First-principles data

Calculations on PtZrS4 (space group P2/m) ((100) biaxial strain, ε∥ = -4.5%, ε⊥ = 0) with PET-OMAD-S+D3(BJ) (machine-learned potential) yield a strain-induced change in total energy of 40.69 meV atom⁻¹ and an average in-plane normal stress (+ tensile, − compressive) of -8.723 GPa. Calculations on sphalerite zinc telluride (+1.5% equibiaxial strain in (001)) with bond-order (force field) yield a strain-induced change in total energy of 2.400 meV atom⁻¹ and an average in-plane normal stress (+ tensile, − compressive) of 0.903 GPa. With EAM (force field), we obtain for Cu2NiPt (space group C2/m) ((010) biaxial strain, ε∥ = +3%, ε⊥ = 0) a strain-induced change in total energy of 22.87 meV atom⁻¹ and an average in-plane normal stress (+ tensile, − compressive) of 9.425 GPa. Calculations on double perovskite TiCa2SiO6 (+1.5% equibiaxial strain in (001)) with PET-OMat-S (machine-learned potential) yield a strain-induced change in total energy of 5.106 meV atom⁻¹ and an average in-plane normal stress (+ tensile, − compressive) of 5.107 GPa. Calculations on Sr2TiN2Br2 (space group I4/mmm) (-0.8% uniaxial strain along [001]) with DFT (PBE) yield a strain-induced change in total energy of 0.033 meV atom⁻¹ and a longitudinal stress in uniaxial tension (+) or compression (−) of -0.067 GPa. Calculations on In6P3As2Sb (space group P-4m2) (-1.2% axial strain in the [110] direction) with GFN1-xTB (tight binding) yield a strain-induced change in total energy of 0.405 meV atom⁻¹ and a longitudinal stress in uniaxial tension (+) or compression (−) of -0.382 GPa. Calculations on 2H-tungsten diselenide (+1.6% equibiaxial strain in (0001)) with PET-OMAD-S+D3(BJ) (machine-learned potential) yield a strain-induced change in total energy of 7.594 meV atom⁻¹ and an average in-plane normal stress (+ tensile, − compressive) of 3.926 GPa. Calculations on ordered Ba0.5Sr0.5NbO3 (space group P4/mmm) (+2% equibiaxial strain in (100)) with SevenNet-l3i5 (machine-learned potential) yield a strain-induced change in total energy of 11.60 meV atom⁻¹ and an average in-plane normal stress (+ tensile, − compressive) of 6.391 GPa. Calculations on InAg3Au (space group R3m) (+0.75% equibiaxial strain in (0001)) with SevenNet-l3i5 (machine-learned potential) yield a strain-induced change in total energy of 0.524 meV atom⁻¹ and an average in-plane normal stress (+ tensile, − compressive) of 0.582 GPa. With SevenNet-l3i5 (machine-learned potential), we obtain for ordered Mg0.5Zn0.5O (space group P3m1) (-3% equibiaxial strain in (0001)) a strain-induced change in total energy of 14.52 meV atom⁻¹ and an average in-plane normal stress (+ tensile, − compressive) of -6.516 GPa. Calculations on zinc-blende AlP (space group F-43m) (+2% biaxial strain in the (001) plane) with GFN1-xTB (tight binding) yield a strain-induced change in total energy of 5.016 meV atom⁻¹ and an average in-plane normal stress (+ tensile, − compressive) of 1.825 GPa. With GFN1-xTB (tight binding), we obtain for gamma-copper(I) bromide (space group F-43m) (+0.8% axial strain in the [110] direction) a strain-induced change in total energy of 0.167 meV atom⁻¹ and a longitudinal stress in uniaxial tension (+) or compression (−) of 0.279 GPa. Calculations on ordered Cd0.5Zn0.5Se (space group R3m) (+2% equibiaxial strain in (0001)) with PET-OMAD-S+D3(BJ) (machine-learned potential) yield a strain-induced change in total energy of 6.024 meV atom⁻¹ and an average in-plane normal stress (+ tensile, − compressive) of 1.940 GPa. With SevenNet-l3i5 (machine-learned potential), we obtain for Ni2Pt3Co (space group C2/m) (-0.75% equibiaxial strain in (001)) a strain-induced change in total energy of 1.136 meV atom⁻¹ and an average in-plane normal stress (+ tensile, − compressive) of -1.801 GPa. With DFT (PBEsol), we obtain for Pb2GeSe3 (space group P-3m1) ((10-10) biaxial strain, ε∥ = +1%, ε⊥ = 0) a strain-induced change in total energy of 2.024 meV atom⁻¹ and an average in-plane normal stress (+ tensile, − compressive) of 1.316 GPa. Calculations on RuLaSi (space group P4/nmm) (-3% equibiaxial strain in (001)) with SevenNet-0 (machine-learned potential) yield a strain-induced change in total energy of 16.37 meV atom⁻¹ and an average in-plane normal stress (+ tensile, − compressive) of -4.055 GPa. With SevenNet-l3i5 (machine-learned potential), we obtain for MoTi (space group Cmmm) (+1% axial strain in the [010] direction) a strain-induced change in total energy of 0.659 meV atom⁻¹ and a longitudinal stress in uniaxial tension (+) or compression (−) of 1.319 GPa. With PET-OMat-S (machine-learned potential), we obtain for a sheet of TiGePTe2 (-2% biaxial strain in its plane) a strain-induced change in total energy of 4.895 meV atom⁻¹ and an average in-plane stress σ2D (+ tensile, − compressive) of -1.610 N/m. Calculations on PdAgCu2 (space group P4/mmm) (+0.75% biaxial strain in the (001) plane) with EAM (force field) yield a strain-induced change in total energy of 0.175 meV atom⁻¹ and an average in-plane normal stress (+ tensile, − compressive) of 0.247 GPa. With DFT (PBEsol), we obtain for ordered GaP0.75As0.25 (space group Amm2) (+1.5% axial strain in the [100] direction) a strain-induced change in total energy of 1.858 meV atom⁻¹ and a longitudinal stress in uniaxial tension (+) or compression (−) of 1.903 GPa. Calculations on Ti2TaCo6Al3 (space group Pmm2) (+1% biaxial strain in the (001) plane) with MACE-MPA-0 (machine-learned potential) yield a strain-induced change in total energy of 1.871 meV atom⁻¹ and an average in-plane normal stress (+ tensile, − compressive) of 2.277 GPa. With PET-OMat-S (machine-learned potential), we obtain for L12-ordered PtFe3 (+2% axial strain in the [001] direction) a strain-induced change in total energy of 0.999 meV atom⁻¹ and a longitudinal stress in uniaxial tension (+) or compression (−) of 1.326 GPa. Calculations on ordered In0.5Ga0.5AlSe3 (space group Cm) (-1.2% equibiaxial strain in (001)) with DFT-LDA yield a strain-induced change in total energy of 2.055 meV atom⁻¹ and an average in-plane normal stress (+ tensile, − compressive) of -0.962 GPa. Calculations on CuNaO (space group I4/mmm) (uniaxial [100] strain of +3%, laterally clamped) with DFT (PBE) yield a strain-induced change in total energy of 3.174 meV atom⁻¹ and a longitudinal stress in uniaxial tension (+) or compression (−) of 2.293 GPa.